Within PBEsol, V4Si2CN (space group #164) is found to have an energy of formation of -0.78 eV per atom.

Within PBEsol, CaLaGaSi (calcium lanthanum gallium silicide) (space group #38) is found to have an energy of formation of -0.64 eV per atom.

Within r²SCAN, the Mg-Ti-Zn-Ga compound MgTiZnGa (space group #47) is found to have an energy of formation of -0.29 eV per atom.

Mg2Sn2P3Sb (space group C2) was studied in PBEsol, where its energy of formation equals -0.22 eV per atom.